| formula | space group | theory | result |
|---|---|---|---|
| ZrPt2 | I4/mmm | DFT-r2SCAN | DOS(E_F) (with SOC) 0.59 per eV per atom; E_coh with spin-orbit coupling 6.33 eV atom⁻¹ |
| BaGeS2 | P2_1/c | r2SCAN+rVV10 shifted to the HSE06 gap | static refractive index n(0) 2.49; high-frequency dielectric constant 6.20; refractive index at a wavelength of 589 nm 2.70; birefringence in the long-wavelength limit 0.099; 589 nm birefringence 0.109; threshold energy for direct absorption of 1 per micrometer 2.71 eV |
| Ba6BiAs2Cl3 | C2/m | r2SCAN+rVV10 | d_NN(Ba–As) 3.24 Å; d_NN(Ba–Cl) 3.27 Å; d_NN(Ba–Bi) 3.38 Å |
| YInGa2Cl6 | R3 | r2SCAN+rVV10 shifted to the HSE06 gap | static refractive index n(0) 2.03; high-frequency dielectric constant 4.11; refractive index at a wavelength of 589 nm 2.11; birefringence in the long-wavelength limit 0.014; 589 nm birefringence 0.035; V-number 16 |
| CdMn(CO3)2 | R-3 | r2SCAN+U | net magnetization 0.00 μB per atom |
| Mg4Pd5Sn | P4/mmm | DFT-r2SCAN | plasma energy 6.35 eV; root-mean-square Fermi velocity 8.38 ×10⁵ m/s; ρ_0 × λ 10.6 ×10⁻¹⁶ Ω m²; ħω_p,min 5.87 eV; maximum plasma frequency 6.58 eV; best-axis ρλ 9.62 ×10⁻¹⁶ Ω m² |
| LiLa2Rh4P3 | P-4m2 | DFT-r2SCAN | La 5d contribution to N(E_F) in states per eV per La atom 0.33; La 4f contribution to N(E_F) in states per eV per La atom 0.059; Rh 4d contribution to N(E_F) in states per eV per Rh atom 0.42; P 3p contribution to N(E_F) in states per eV per P atom 0.22 |
| ScZrN | P-6m2 | DFT-r2SCAN | average Bader volume of Sc 11.5 Å³; average Bader volume of Zr 23.1 Å³; average Bader volume of N 13.2 Å³ |